Simulation summary

The As primary knock-on atom (PKA) in ordered In0.5Ga0.5As (zinc blende, CuAu-type order, NN shell 2 Ga + 2 In, N = 144 atoms, 0 K, recoil direction d = [-1, 0.25, 0.08] at 41° to the nearest bond, impact parameter 1.6 Å w.r.t. the Ga atom 1.9 Å ahead) was studied in r²SCAN molecular dynamics, where its farthest excursion of the struck atom (after a recoil of 6.91 eV) equals 1.71 Å, its farthest excursion of the struck atom (after a recoil of 8.29 eV) equals 2.16 Å, its farthest excursion of the struck atom (after a recoil of 9.95 eV) equals 2.75 Å, its farthest excursion of the struck atom (after a recoil of 11.9 eV) equals 3.09 Å, its farthest excursion of the struck atom (after a recoil of 14.3 eV) equals 3.91 Å and its farthest excursion of the struck atom (after a recoil of 15.7 eV) equals 4.38 Å.